Within PET-MAD-S 1.6+D3(BJ) (machine-learned potential), the point defect N_S (site 1 of 3) in rhombohedral S3 Sb2 Sc2 Se3 [R3m, rhombohedral] (1 in 12) is found to have a substitution energy of 2.25 eV.

Within N12, the point defect Al_Si (6-fold site) in monoclinic Cu4 Si4 Yb3 [C2/m, monoclinic] (1 in 12) is found to have a substitution energy of 0.71 eV.

Within DFT-LDA, the point defect Ga_In in triclinic Br1 Cu1 I3 In1 [P1, triclinic] (1 in 5) (remark: doubtful: it includes the strain energy of another functional's geometry) is found to have a substitution energy of -0.10 eV.

Br substituting for Se (site 1 of 6) in a sheet of WMo4S4Se6 (1 in 12) was studied in HSE06 hybrid DFT (remark: doubtful), where its substitution energy equals 1.57 eV.

Within r2SCAN meta-GGA, a vanadium-on-Si substitution in chalcopyrite CdSiSb2 (1 in 8) (remark: doubtful) is found to have a substitution energy of 0.59 eV.

The point defect Ga_In (site 1 of 2) in monoclinic Ba1 In2 O4 [P2_1/m, monoclinic] (1 in 8) was studied in PET-OMat-S (machine-learned potential), where its substitution energy equals -0.14 eV.

Sn substituting for Al (next to 2 Co and 6 Fe) in FeCoAl2 [Pmma] (1 in 16) was studied in SevenNet-0 (machine-learned potential), where its substitution energy equals 1.30 eV.

Within SevenNet-l3i5 (machine-learned potential), Cd substituting for Ag in Sc2AgAl2 [P4/mbm] (1 in 6) (remark: doubtful: it relaxed to a cell whose proportions differ from the given one's by over 8%) is found to have a substitution energy of -0.10 eV.